| crystal | system | method | remark | equilibrium defect charge at E$_F$ − E$_V$ = 0, referenced to the 4H-SiC valence band [e] | thermodynamically stable charge state with the Fermi level at the 4H-SiC CBM [e] |
|---|---|---|---|---|---|
| interstitially incorporated C close to where the SiO$_2$ film meets the 4H-SiC(1$\bar{1}$00) substrate | 0.6 Å into the amorphous SiO$_2$ layer from interface #2, charge-+2 geometry bonded to 1 C + 1 O, charge--2 geometry bonded to 1 C + 2 Si | TASK | one site in one model; shallow levels aren't counted | 2 | -1 |